At the PBE level, O<sub>N</sub> in Mg<sub>2</sub>SnSiN<sub>4</sub> (I-4, No. 82) (1 out of 16) (remark: doubtful: the moment doesn't fit the electron count, so bands are partly filled on this k-mesh) shows a total magnetic moment per cell of 0.779 μB and a largest on-site spin moment of 0.185 μB.
At the r²SCAN level, TaWMoP<sub>3</sub> (Amm2, No. 38) shows a mean density of states in a window of roughly ±0.4 eV centred on E<sub>F</sub> of 0.390 states/eV per atom.
In the lab, SnS2 (P-3m1) shows an electron affinity of 4.24 eV. At the PBE+D3 level, an atomically thin sheet of 2H-SnS<sub>2</sub> (3-layer-thick film) shows an E<sub>vac</sub> − E<sub>CBM</sub> of 5.20 eV.
At the rVV10 level, WMoSTe3 (C2/m) shows an a of 28.10 Å, a lattice parameter b of 3.513 Å, a length of lattice vector c of 6.047 Å, a density of 7.802 g/cm^3, an average nearest-neighbor distance ⟨d<sub>NN</sub>⟩ of 2.602 Å and an angle between the a and c axes of the conventional cell of 97.87 degrees.
At the vdW-DF-cx level, a (0001) slab of ScSn<sub>3</sub> (P6<sub>3</sub>/mmc, No. 194) (11.3 Å thick film) shows a mean density of states in a window of roughly ±0.2 eV centred on E<sub>F</sub> of 0.722 states/eV per atom.
According to PBE, Va<sub>Ag</sub><sup>0</sup> in LiAgTa<sub>2</sub>O<sub>6</sub> (R3, No. 146) (40-site supercell, all Δμ = 0 relative to the elemental phases) has an E<sub>f</sub> of 0.34 eV.
At the PBEsol level, NaInO<sub>2</sub> (R-3m, No. 166) shows a largest normal-mode wavenumber at the simulation cell's Brillouin-zone center of 473.8 cm⁻¹.
At the PBEsol level, Ga<sub>Si</sub> (site 1 of 2) in 6R-CaSi<sub>2</sub> (R-3m, No. 166) (1 out of 16) (remark: doubtful) shows a substitution energy E<sub>sub</sub> of -0.10 eV.
At the LDA level, a (110) slab of cristobalite-like GeSe<sub>2</sub> (I-42d, No. 122) (12.2 Å thick film) shows an E<sub>vac</sub> − E<sub>CBM</sub> of 4.86 eV.
According to PBEsol, the (110) surface of BeZnO2 (I-42d) (9.0 Å film) has a surface energy of 1.25 J/m^2.
According to HSE03, a (11-20) slab of Al<sub>5</sub>P<sub>3</sub>As<sub>2</sub> (R3m, No. 160) (4.0 Å thick film) has an E<sub>vac</sub> − E<sub>CBM</sub> of 3.58 eV.
At the CHGNet 0.3.0 (machine-learned potential) level, the layered LiCoO₂(112̄0) surface (4.3 Å thick layer) shows a surface energy of 0.78 J/m^2.
At the PBEsol level, a (001)-oriented slab of MnS (t ≈ 12 Å, outermost Mn atoms replaced with Ni) shows a mean density of states in a window of roughly ±0.2 eV centred on E<sub>F</sub> of 0.602 states/eV per atom, a spin polarization near the Fermi level of 34.21 % and a largest on-site spin moment of 3.830 μB.
According to HSE06@PBE, Va<sub>Se</sub><sup>0</sup> (site 3 of 4) in a sheet of BiSb<sub>3</sub>Se<sub>4</sub>Te<sub>2</sub> (simulation box of 20 atoms) has an E<sub>vac</sub> − E<sub>CBM</sub> of 4.33 eV.
At the HSE06 level, a (11-20) slab of InAlP<sub>2</sub> (R3m, No. 160) (6.0 Å thick film) shows an E<sub>vac</sub> − E<sub>CBM</sub> of 4.59 eV.
At the PBEsol level, H<sub>i</sub><sup>0</sup> in Ba<sub>2</sub>TiNbO<sub>6</sub> (P4/mmm, No. 123) (simulation box of 30 atoms) shows a maximum host-atom displacement of 0.181 Å.